Calculations on the (112̄0) InAuPdLa surface in R3m (4.7 Å thick) with optB88-vdW yield a density of states within about 0.2 eV of the Fermi level of 0.571 states/eV per atom.

With r²SCAN, we obtain for Sc incorporated on the Co sublattice (Sc_{Co}) in full-Heusler AlCo₂Mn (1 of 16 replaced) a substitution energy of 1.42 eV.

With r²SCAN, we obtain for ScMnSi in P4/nmm a bulk modulus of 116 GPa.

With B3PW91, we obtain for Bi incorporated on the Ca sublattice (Bi_{Ca}) in CaSr₃F₈ in I4/mmm (1 of 4 replaced) (remark: doubtful: the run may have ended in a false, metastable or unconverged electronic or spin state) a calculated widest gap near the Fermi level of 6.247 eV and a calculated gap between filled and empty levels of 0.000 eV.

Calculations on the (1 1 0) δ-AlLiO₂ surface (6.9 Å thick) with DFT-LDA (remark: doubtful: it includes the strain energy of another functional's geometry) yield a surface energy of 2.33 J/m².

Calculations on the (1 1 0) ZnHf₅ surface in P4/mmm (6.7 Å thick) with DFT-LDA (remark: doubtful: it includes the strain energy of another functional's geometry) yield a surface energy of 2.04 J/m².

Calculations on a neutral O interstitial in MgCd4Zn3O8 in P3m1 (48-atom cell, from the pure elements) with GGA-PBEsol yield a defect formation energy of 1.00 eV.

With optB88-vdW, we obtain for Cd substituting for Mg (next to 1 Mg, 9 Ni, 3 Rh and 3 Y) in Mg3YRhNi7 in Cm (1 in 9) (remark: doubtful: it includes the strain energy of another functional's geometry) a substitution energy of 0.49 eV.